Simulation summary

| formula | symmetry | system | theory | result |
|---|---|---|---|---|
| Ca2 O5 Sc2 | Cmcm, No. 63 | H interstitial defect | the study of a defect (r2SCAN, against HSE06's band edges) | mid-gap defect formation energy in the most favourable chemical-potential limit 0.23 eV |
| Al1 Cu1 Ga1 Li1 S4 | I$\bar{4}$, No. 82 | P atom occupying a S lattice site | the study of a defect (r2SCAN+rVV10, against HSE06's band edges) | mid-gap defect formation energy in the most favourable chemical-potential limit 1.11 eV; E$_{peak}$ of the acceptor emission 1.87 eV; classical capture barrier 3.15 eV |
| Tl4SiCS6 | P-1 | B on C's site | the study of a defect (r2SCAN+rVV10, against HSE06's band edges, with one trapped carrier's self-interaction removed) | mid-gap defect formation energy in the most favourable chemical-potential limit -0.52 eV |
| CuZnAl2GeSi2BN8 | P2 | Fe on Al's site | the study of a defect (r2SCAN, against HSE06's band edges) | mid-gap defect formation energy in the most favourable chemical-potential limit 0.29 eV |
| S3 Sc1 Y1 | R3c, No. 161 | Mg atom occupying a Sc lattice site | the study of a defect (r2SCAN, against HSE06's band edges) | mid-gap defect formation energy in the most favourable chemical-potential limit 0.06 eV |
| Al2 As1 Sb1 | I$\bar{4}$2d, No. 122 | H interstitial defect | the study of a defect (r2SCAN+rVV10, against HSE06's band edges) | mid-gap defect formation energy in the most favourable chemical-potential limit 1.62 eV |
| Al2 As4 Ge1 Zn1 | I$\bar{4}$2m, No. 121 | H interstitial defect | the study of a defect (r2SCAN+rVV10, against HSE06's band edges) | mid-gap defect formation energy in the most favourable chemical-potential limit 1.80 eV |
| As3 Mg4 N9 Zn2 | Cmc2$_1$, No. 36 | vacancy on the Mg sublattice | the study of a defect (r2SCAN, against HSE06's band edges, with one trapped carrier's self-interaction removed) | mid-gap defect formation energy in the most favourable chemical-potential limit 4.15 eV |